Formula; System; Theory; max. displacement in the slab as the SiO group gets clear [Å]
Si0.5Ge0.5(100)-(2 × 1) with singly H-capped dimer atoms and 0.8 × 10¹⁴ cm⁻² of added O; recoil ejection of SiO from the surface, kick along the outward normal to the group SiO as a whole with ligands that it shared with its neighbours, which has 3 Si-Ge and 1 O-Si bonds to the surface and whose Si lies 2.83 Å below the highest atom, 1.22 nm² cell at 0 K, one trajectory after a recoil of 10.31 eV; r2SCAN molecular dynamics; 1.69